DFT results

* In₀.₃₁₂₅Ga₀.₆₈₇₅As₀.₇₅Sb₀.₂₅/In₀.₀₆₂₅Al₀.₅Ga₀.₄₃₇₅As₀.₃₇₅Sb₀.₆₂₅ heterojunction (substrate: InP(001)): HSE06+SOC barrier height for electrons going from the first layer to the second layer 0.838 eV, barrier height for holes going from the first layer to the second layer -0.0415 eV, calculated bandgap of the first layer 0.495 eV, calculated bandgap of the second layer 1.29 eV
* Sc₃MgN (scandium magnesium nitride) (#221): r²SCAN bulk modulus K 96 GPa
* 6H SiC(0001)B on Pna21 ZnGeN2(100): r2SCAN+rVV10 with HSE06 band edges barrier height for holes going from the film to the substrate 0.847 eV, barrier height for electrons going from the substrate to the film 0.497 eV
* In(110) contact to SiGe(110), lattice match 2: r2SCAN+rVV10 with HSE06 band edges (remark: this method failed a lab check: a barrier's change between two metals on one substrate) ΦBn 0.831 eV, ΦBp 0.177 eV
* P63/mmc InSe(0001) on P4/mmm K2PdCl4(100): r2SCAN+rVV10 with HSE06 band edges barrier height for holes going from the film to the substrate 0.454 eV, barrier height for electrons going from the substrate to the film -1.47 eV
* SnO(001) deposited on InGaP₂(100) [zincblende (110)]: r2SCAN+rVV10 with HSE06 band edges barrier height for holes going from the film to the substrate 0.261 eV, barrier height for electrons going from the substrate to the film -1.28 eV
* Ti(0001)/Li₃Sb(110), lattice match 4: r2SCAN+rVV10 (remark: this method failed a lab check: work of separation) W_sep 1.99 J m-2
* I-42d AgAlTe2(101) on R-3m NaYS2(10-14): r2SCAN+rVV10 with HSE06 band edges barrier height for holes going from the film to the substrate 1.24 eV, barrier height for electrons going from the substrate to the film 0.0237 eV
* TiN(100)/Os(10-10): r2SCAN+rVV10 W_sep 3.14 J m-2, shortest film–substrate distance 2.16 angstrom, contact potential difference -2.42 eV
* TaN-ended Ta₂N(11−21) (ε-Fe2N structure)–Ta(110) interface: r2SCAN+rVV10 W_sep 4.53 J m-2, W_adh (upper limit 2 × metal surface energy) 4.53 J m-2, Young–Dupré contact angle 54.2 degrees, separation between the metal and substrate slabs 2.27 angstrom
* Pb on an a-HfO₂ substrate: r2SCAN with HSE06 band edges (remark: a learned potential made the glass; doubtful) ΦBp 3.75 eV
* Fm-3m CdF2(110) on I-42d CuBSe2(101): r2SCAN+rVV10 W_sep 0.640 J m-2, shortest film–substrate distance 2.02 angstrom, interface dipole -0.538 eV
* In(110) contact to CaO(100): r2SCAN+rVV10 with HSE06 band edges (remark: this method failed a lab check: a barrier's change between two metals on one substrate) ΦBn 2.04 eV, ΦBp 3.27 eV
* Br₂C₃O₃Ru (#12): r2SCAN+rVV10 volume per atom 18.9 Å³/atom
* Cu(100)/Y₂BiO₂(103): r2SCAN+rVV10 W_sep 1.60 J m-2, shortest film–substrate distance 2.05 angstrom, contact potential difference 0.944 eV
* LaOCl(001) deposited on InSe(0001) [P6₃/mmc]: r2SCAN+rVV10 with HSE06 band edges barrier height for holes going from the film to the substrate -2.27 eV, barrier height for electrons going from the substrate to the film 2.21 eV
* ordered Mg₀.₅Zn₀.₅Be₃O₄ (#119): r²SCAN net magnetic moment μ 0.00 μB/atom
* LaScO₃(100)/GdScO₃(001): r2SCAN+rVV10 W_sep 2.94 J m-2, shortest film–substrate distance 2.06 angstrom
* WSi₂(101)/rhombohedral Al₂O₃(0001): r2SCAN+rVV10 (remark: this method failed a lab check: work of separation) W_sep 1.36 J m-2
* AlN₅Na₂OSi₃ (#7): r²SCAN shear elastic modulus 108 GPa, elastic modulus 269 GPa
* MgF₂(100) deposited on ZnSe(100): r2SCAN+rVV10 with HSE06 band edges barrier height for holes going from the film to the substrate -6.20 eV, barrier height for electrons going from the substrate to the film 1.09 eV
* 4H-SiC channel with an a-SrTiO₃ dielectric: dielectric-dependent PBE0 (remark: a learned potential made the glass) calculated Eg,ins 5.75 eV
* CuSe₂(101) contact to cubic PbTiO₃(100): r2SCAN+rVV10 with HSE06 band edges (remark: this method failed a lab check: a barrier's change between two metals on one substrate) ΦBn 1.70 eV, ΦBp 1.00 eV
* MgCO₃(10−14) (calcite structure)–Ir(001) interface: r2SCAN+rVV10 with HSE06 band edges ΦBn 3.22 eV